First-principles data

| compound | symmetry | system | functional | result |
|---|---|---|---|---|
| LaRuFeSi2 | I-4m2 | Zr dopant on a La site, 1 out of 5 | DFT (PBEsol) | N(E) within ~0.4 eV of E_F 0.731 states/eV per atom |
| AuAg5 | P-62m | Pd dopant on an Ag site (next to 9 Ag and 3 Au), 1 out of 30 | vdW-DF-cx | N(E) within ~0.4 eV of E_F 0.265 states/eV per atom |
| C14 HfMn2 | P6_3/mmc | Ti dopant on a Hf site, 1 out of 12 | DFT (PBEsol) | N(E) within ~0.4 eV of E_F 1.317 states/eV per atom; net μ_spin per cell 0.000 μB; largest atomic spin magnetic moment 0.000 μB |
| PtPdV6Si4 | Pm | - | SCAN | N(E) within ~0.4 eV of E_F 0.648 states/eV per atom |